Computed values

* TiSi2O6 in C222, -0.75% biaxial strain in the (001) plane: r²SCAN hole eff. mass (directional harmonic avg.) 2.021 m_e, strain energy per atom 0.662 meV per atom, mean in-plane stress (negative in compression) -0.870 GPa